First-principles data

According to HSE06, an H atom in an interstitial position near the boundary between orthorhombic Hf0.5Zr0.5O2(100) and amorphous SiO2 (4.1 Å into the orthorhombic Hf0.5Zr0.5O2 from interface 1, bonded to 1 O at charge +1, bonded to 1 Hf + 1 Zr at charge -1) (remark: one site in one model; a metastable level; the H stays a proton, with its electrons on the stack's own atoms; this method missed its lab check; includes rebonding) has a vertical level above valence band of orthorhombic Hf0.5Zr0.5O2 (charge 0 to +1) of 3.93 eV, a relaxation energy after the vertical transition from charge 0 to +1 of 1.24 eV and a ΔQ (+1/0) of 2.7 amu^½ Å.